Calculated properties

[r2SCAN-D4/SMD//B3LYP-D4] In-P bond breaking by acid hydrolysis (H3O⁺, aqueous) in the In(OH)2(H2O)-PH2 cluster model of InP, reactants plus 6 explicit H2O, etchant conc. 1 M, hydrolysis route (remark: this method missed its lab check; the metal has fewer neighbors than in many solids, so may react far more easily than its film; the metal may hold too few waters; ωB97M-V's barriers on metals are below measured ones): Δ‡G at 25 °C (greatest increase from the reactants or any preceding local minimum) = 71.8 kJ/mol, log10 of the Eyring rate constant per bond (s⁻¹) at 25 °C and 1 M etchant = 0.2
[r2SCAN + one-dimensional multiphonon theory with HSE06 coupling] alpha-quartz SiO2 (space group P3221), C on O's site next to interstitial K, net spin 1 μB at charge 0 and 0 μB at charge -1 (remark: other routes probably dominate; such values missed their lab check badly, and real capture can be far faster): electron trapping cross-section at 300 K, direct multiphonon mechanism, trap charge 0 before capture = 1.2e-22 cm²
[hybrid DFT (HSE06)] near-interface H interstitial in nitrided SiO2/4H-SiC on the polar faces, 4.7 Å into the 4H-SiC from interface 2, the C face, (000-1), of 4H-SiC against nitrided SiO2, bonded to 1 C at charge +1, bonded to 4 Si at charge -1, Fermi level at the VBM of 4H-SiC, against H2 molecules (remark: one site in one model; its depth differs with its charge; not checked against measurements): defect formation energy in charge state -1 = 4.26 eV
[DFT (r2SCAN)] amorphous In-Zn oxide (In:Zn = 1:3), Zn atom (bonded to 4 O; 2.84 Å from the defect) at an O vacancy with one H 2.5 Å away (charge -1; as H on metal; the missing O was bonded to 1 In and 3 Zn; the metals nearest to the vacant site are Zn at 1.5 Å, Zn at 1.7 Å, In at 2.1 Å, Zn at 2.1 Å and Zn at 3.1 Å) (remark: not checked against measurements; a learned potential made the glass; it may ionize in a larger cell; metals trap two of the electrons, and in HSE06 such forms are almost never as stable as charge +1; without the cell's charged background, about 0.2 eV higher per unit of positive charge; with the core hole its sign may differ): initial-state Zn 1s core-level binding energy shift relative to the Zn average in the defect-free film = 0.22 eV, initial-state ΔBE(Zn 1s) vs. the same atom without the defect = 0.02 eV
[ωB97X-D3(BJ)] pre-reaction complex of the gas-phase protonolysis MoOF4 + (CH3)3CNH2 → MoO((CH3)3CNH)F3 + HF, total electron spin 0: S − S(separated reactants) at 298 K and 1 bar = -172.9 J/(mol K), sum of Hirshfeld atomic charges Σq over the fragment from reactant 1 = -0.19 e
[r2SCAN+rVV10] a free-standing (111) film of 10 cation layers cut from polar orthorhombic (Pca21) Hf0.5Zr0.5O2, polar axis c, Hf and Zr in alternate planes, with 1 × (F⁻ added on the positive face and O replaced by F on the negative face) per 45 Å² cell (remark: not checked against measurements): cation sublattice layer spacing L1–L2 (L1 at the positive face of the polarization P) = 2.954 angstrom, cation sublattice layer spacing L2–L3 (L1 at the positive face of the polarization P) = 2.943 angstrom, cation sublattice layer spacing L3–L4 (L1 at the positive face of the polarization P) = 2.946 angstrom, cation sublattice layer spacing L4–L5 (L1 at the positive face of the polarization P) = 2.947 angstrom, cation sublattice layer spacing L5–L6 (L1 at the positive face of the polarization P) = 2.947 angstrom, cation sublattice layer spacing L6–L7 (L1 at the positive face of the polarization P) = 2.948 angstrom
[DFT (r2SCAN)] In-Ga-O in the amorphous phase (In:Ga at. ratio 2:1), 108 O atoms, quenched structure 6, no defects (remark: not checked against measurements; a learned potential made the glass): initial-state contribution to the oxygen 1s binding-energy shift, averaged over the 3 atoms bonded to 3 Ga and referenced to the average of all oxygen atoms = -0.04 eV, initial-state O 1s BE shift vs. the overall O mean, averaged over the 28 atoms with 2 In and 1 Ga nearest neighbors = -0.15 eV, initial-state O 1s BE shift vs. the overall O mean, averaged over the 11 atoms with 2 In and 2 Ga nearest neighbors = 0.27 eV, initial-state contribution to the oxygen 1s binding-energy shift, averaged over the 14 atoms bonded to 3 In and referenced to the average of all oxygen atoms = -0.18 eV, initial-state O 1s BE shift vs. the overall O mean, averaged over the 25 atoms with 3 In and 1 Ga nearest neighbors = 0.15 eV, initial-state contribution to the oxygen 1s binding-energy shift, averaged over the 14 atoms bonded to 4 In and referenced to the average of all oxygen atoms = 0.06 eV
[HSE06 on r2SCAN geometries] Ga-Zn-O in the amorphous phase (Ga:Zn at. ratio 1:1), O atom (bonded to 2 Ga and 1 Zn at 1.85 to 1.97 Å), quenched structure 4, no defects (remark: such values missed their lab check; a learned potential made the glass): ¹⁷O C_Q = 4.99 MHz
[PBE0-D3(BJ) on r2SCAN+rVV10 geometries] amorphous GeSe, reaction Ge-Ge + HF → Ge-F + H-Ge of one molecule with one Ge-Ge bond, at the bond with the lowest transition state found (remark: barely checked against measurements; a learned potential made the glass; probably about 0.2 eV too low, to judge by coupled cluster on molecules): ΔE‡ relative to the molecule's lowest minimum beside the bond = 0.70 eV
[ωB97X-D3(BJ)] the gas-phase abstraction Pt(CH3)2(cod) + F → Pt(cyclo[CH2CH2CHCHCH2CHCHCH])(CH3)2 + HF, cod: 1,5-cyclooctadiene: bond length r(C–H) (reactant 1, reacting bond) = 1.11 angstrom, BO_Mayer(C–H) of the reacting bond in reactant 1 = 0.94, Hirshfeld partial charge on the Pt atom of the first reactant = 0.36 e, first-reactant Hirshfeld net charge on the reacting C = -0.07 e
[LAK on r2SCAN+rVV10 geometries] Te-site-doped 2H-MoTe2 (P63/mmc) with an atomic ratio As/(Te + As) of 1.56% (4.1×10²⁰ cm⁻³), neutral dopants periodically arranged in the layered bulk, cell fixed to the undoped r2SCAN+rVV10 one, spin-orbit interaction omitted (remark: not checked against measurements): As contribution to the conduction band minimum = 0.2 %, CBM exchange splitting ΔE_ex (minority − majority) = 0.012 eV
[r2SCAN+rVV10] polar o-Hf0.5Zr0.5O2 co-doped on the cation sublattice with La (9.38%) and V (9.38%), stress-free, Hf13Zr13La3V3O64 SQS supercell, one configuration (remark: the polar phase is strongly distorted): average transverse effective charge Z*_T of La = 4.34 e, average transverse effective charge Z*_T of Hf = 5.32 e, average transverse effective charge Z*_T of Zr = 5.40 e, average transverse effective charge Z*_T of V = 5.23 e, average transverse effective charge Z*_T of O = -2.63 e
[r2SCAN+rVV10] a single W adatom on Ta(110) with Mn in a quarter of its top layer (remark: not checked against measurements; the clean slab's structure differs between functionals; the added element's arrangement is assumed): hopping barrier along the easiest diffusion direction = 1.544 eV, exchange diffusion barrier with a surface atom = 0.778 eV
[harmonic transition-state theory on RPBE//rev-vdW-DF2] reaction Ru(cymene)(tmm)* → Ru(CH2C(CH)CH2)(cymene)* + H* on Ru(0001) precovered with 7.5 CO per nm², 1.59 nm² cell, cymene: p-cymene, tmm: trimethylenemethane (remark: a lower path may have been missed; any barrier to entering the layer is left out; may be too fast, as any rise to the separated fragments isn't counted): log10 γ (reaction probability per gas-phase collision with the surface, no blocking by the layer, 300 °C) = -22.9
[r2SCAN+rVV10] a 5-atom Zn cluster on monolayer MoS2, unreacted with the surface (remark: this method missed its lab check; a larger cell may hold a lower, longer shape): relative energy of the upright or heaped isomer with respect to the flat-lying isomer = 0.12 eV
[HSE06 ΔSCF on r2SCAN+rVV10 geometries] Si(100)-(2×1), with one OH and one H on each dimer, and every OH on the same side of the row, N atom (in a molecule with no bond to the surface; bonded to 3 C; accepting an H bond from O) of intact adsorbed NMe3, coverage 0.85 per nm² (remark: the surface is metastable, as it has a lower form): BE(N 1s) relative to E_vac of the surface prior to adsorption (single-line experimental calibration) = 404.57 eV
[a mean-field microkinetic model on r2SCAN+rVV10//rev-vdW-DF2 (worse than guessing on published processes)] thermal ALD of ZrSi2 from the precursor ZrBr4 and the co-reactant SiH2Cl2 on Si-terminated ZrSi2(021) (axes c < a < b), doses: 10 Pa for 2 s then 100 Pa for 10 s, with 5 s purges (remark: this model missed its lab check; some by-products' volatility is assumed; no growth of ZrSi2, with solid ZrCl3 favoured; that may be false, as this functional puts deposition too far uphill): net Si gain per ALD cycle at a substrate temperature of 100 °C = 0.00 atoms/nm², net Zr gain per ALD cycle at a substrate temperature of 100 °C = 0.00 atoms/nm², net Si gain per ALD cycle at a substrate temperature of 200 °C = 0.00 atoms/nm², net Zr gain per ALD cycle at a substrate temperature of 200 °C = 0.00 atoms/nm²
[PBEsol ΔSCF on r2SCAN+rVV10 geometries] clean, distorted cubic TaN(100) surface, surface Ta atom (bonded to 5 N, and to N of the adsorbate; 0.5 Å below the adsorbate-free surface's top heavy atom; one of 3 alike) beside intact adsorbed Zr(NEtMe)4, θ = 0.65 nm⁻² (remark: its lab check passed, but had no case like this; the thin slab distorts; the surface is metastable, as it has a lower form; the slab is probably too thin, so it may be 0.4 eV off): Ta 4f7/2 CLS relative to the substrate component = -0.11 eV
[PBE0-D3(BJ)/SMD//B3LYP-D4] wet-etch step in which aqueous F⁻ breaks the Ge-Sn bond of the GeSn cluster model GeH2(OH)-SnH3, 3 additional explicit water molecules, 1 M etchant, direct pathway without adduct formation (remark: this method missed its lab check): log10 of the Eyring rate constant per bond (s⁻¹) at 25 °C and 1 M etchant = -8.8
[DFT (r2SCAN)] β-gallium oxide (space group #12), C_O–Zn_Ga, minimum-energy configuration at every charge state (remark: the pair may not be bound; not checked against measurements): minimum principal component of the elastic dipole tensor, charge state -1, Fermi level at the valence band maximum (positive for expansion) = -2.0 eV, second-largest principal value of the elastic dipole tensor P_ij at q = -1 with the Fermi level at the valence band edge (positive sign for expansion) = 14.3 eV, largest principal elastic dipole component, q = -1, Fermi level referenced to and set at the VBM (positive sign for lattice dilation) = 14.8 eV
[DD-PBE0 on HSE06 geometries] GaP (gallium phosphide), N_P–S_P, q = 0, S = 1/2, approximate Cs symmetry (remark: this charge is never the stable one): N↑ − N↓ summed over all Ga atoms = 0.53 electrons, N↑ − N↓ summed over all N atoms = 0.09 electrons, N↑ − N↓ summed over all P atoms = 0.32 electrons, N↑ − N↓ summed over all S atoms = 0.05 electrons
[PBE0-D3(BJ)/SMD//B3LYP-D4] the aqueous cleavage of the Si-N bond of Si(CH3)(NH2)2-NHSiH3 (a cluster model of SiCN) by HF with H3PO4, 3 further explicit waters, etchant at 1 mol/L, its parts already together, associative path (remark: this method missed its lab check; the change with temperature is unreliable; probably overstates the barrier, as another protonated group would leave first; another of the molecules may react from a side branch more easily; ωB97M-V's Si-N barriers are far below those from measured etch rates): log10 of the per-bond transition state theory rate in s⁻¹ at 80 °C with 1 M preformed etchant complex = 6.4, log10 of the per-bond transition state theory rate in s⁻¹ at 160 °C with 1 M preformed etchant complex = 7.6
[DFT (r2SCAN)] amorphous InGaZnO_x (In/Ga/Zn molar ratio 2/1/1), Ga atom (bonded to 4 O; 3.25 Å from the defect) at an O vacancy with one H 3.1 Å away (charge -1; as H on metal; the missing O was bonded to 1 Ga and 2 Zn; the metals nearest to the vacant site are Zn at 1.6 Å, Ga at 1.6 Å, Zn at 2.2 Å, Zn at 2.6 Å and In at 3.3 Å) (remark: such values missed their lab check; a learned potential made the glass; the structure isn't a minimum in HSE06; it may ionize in a larger cell; metals trap two of the electrons, and in HSE06 such forms are almost never as stable as charge +1; the sign means little, as η is near 1): C_Q(⁷¹Ga) = 9.8 MHz, EFG tensor asymmetry = 0.92
[RPBE on r2SCAN geometries] tetragonal IrO2 (iridium oxide) (space group #136), Ge solute, Δμ_i ≤ 0 and vacancy E_f ≥ 0 as the only bounds on the rich limits, no limits from other compounds (remark: the same calculation in r2SCAN missed its lab check): activation energy for Ir-vacancy-mediated diffusion at equilibrium under Ir-rich conditions, referenced to the most stable site = 6.30 eV, activation energy for Ir-vacancy-mediated diffusion at equilibrium under O-rich conditions, referenced to the most stable site = 4.47 eV
[r2SCAN ΔSCF] amorphous InGaZnO_x (In/Ga/Zn molar ratio 1/3/6), In atom (with a share of the trapped electrons; neighbours O at 2.11, 2.19 and 2.19 Å; nearest metal Zn at 2.60 Å; 2.87 Å from the defect) at interstitial H (charge -1; as a hydroxyl; nearest metals Ga at 2.5 Å, Zn at 2.7 Å, Ga at 2.8 Å, Zn at 2.9 Å and In at 2.9 Å) (remark: not checked against measurements; a learned potential made the glass; metals trap two of the electrons, and in HSE06 such forms are almost never as stable as charge +1; includes a lasting rearrangement of the glass; without the cell's charged background, about 0.2 eV higher per unit of positive charge): indium 3d core-level binding energy minus its mean value in the film without defects = -0.50 eV
[harmonic transition-state theory on rev-vdW-DF2] reaction Zr(C2H4)Cp2Cl* → ZrCp2Cl* + C2H4* on Al-terminated D023-ZrAl3(110) (remark: this method missed its lab check on barriers; a lower path, on which other bonds change too, may exist; the barrier may be far too high, as the path may not begin at the reactant's lowest pose): log10 of the rate constant of the forward reaction in s⁻¹ at 200 °C = 6.1, log10 of the rate constant of the forward reaction in s⁻¹ at 300 °C = 7.2, log10 of the rate constant of the forward reaction in s⁻¹ at 400 °C = 7.9, log₁₀(k_−1/s⁻¹), reverse step, per site with θ = 1 for each reacting adsorbate, T = 300 °C = 2.0
[DFT-PBEsol] 3-atom Mn cluster on the β-Si3N4(10-10) surface terminated by 4.5 NH2 and 4.5 NH per nm², prior to any reaction with the substrate (remark: the same calculation in r2SCAN+rVV10 missed its lab check; may include a change of the surface itself; its magnetic state differs between methods): relative energy of the upright or heaped isomer with respect to the flat-lying isomer = -0.16 eV
[r2SCAN+rVV10] aluminum-substituted ZrO2 in the polar oIII phase (Pca2_1, 12.5 cat.% dopant aggregated on neighboring cation sites, compensated by V_O on 3.12% of the O sublattice), at zero stress, Zr28Al4O62 supercell without domain walls, tensor axes: 1 long axis, 3 along P (P = 0 in fluorite) (remark: not checked against measurements): piezoelectric coefficient e33 = -2.67 C/m2, piezoelectric coefficient e31 = -1.97 C/m2, piezoelectric coefficient e32 = -2.91 C/m2, piezoelectric coefficient e15 = -0.16 C/m2, piezoelectric coefficient e24 = 0.54 C/m2
[r2SCAN+rVV10] asymmetric-dimer Si0.5Ge0.5(100)-p(2×2) dosed from the pristine state to 8.2 adsorbed Cl per nm², 1.23 nm² supercell (remark: a rebuilt layer, which a real surface needn't reach; one random arrangement of the alloy): number of severed backbonds in the slab cell = 13
[BEEF-vdW on rev-vdW-DF2 geometries] bare AlN(10-10), ordered monolayer of the phosphonic acid C4H11O3P (R-PO(OH)2 → RPO3H* + H*, R = butyl, H* on a surface anion), 4.32 molecules per nm², 2 per cell (remark: this kind of calculation missed its lab check; such changes were mostly too negative; protons moved, so the layer isn't quite the equation's product; the molecules pull a cation off the surface, and may etch it): WF shift vs. uncoated substrate (flat-band vacuum-level step) = -0.59 eV
[DD-PBE0 on HSE06 geometries] θ-alumina (space group #12), V_O–V_O, charge -1, spin 1/2, on the O site with 3 Al at a mean 1.83 Å and the O site with 3 Al at a mean 1.79 Å, about C1 symmetry, nucleus: Al with 3 O at 1.81 to 1.91 Å, 2.93 Å from the atom with the most spin: ²⁷Al C_Q = -11.8 MHz, ∫(ρ↑ − ρ↓) dV over the atom's Voronoi cell = 0.164 electrons
[binary-encounter-Bethe (BEB) theory on G0W0 levels//ωB97X-D3(BJ)] gaseous GaCl2(OSiH3), name: dichloro(siloxo)gallium (remark: not checked against measurements): 12 eV total electron ionisation (EI) cross-section = 0.0233 Å², 15 eV total electron ionisation (EI) cross-section = 1.61 Å², 20 eV total electron ionisation (EI) cross-section = 5.12 Å², 30 eV total electron ionisation (EI) cross-section = 9.85 Å², 50 eV total electron ionisation (EI) cross-section = 13.7 Å², 70 eV total electron ionisation (EI) cross-section = 14.5 Å²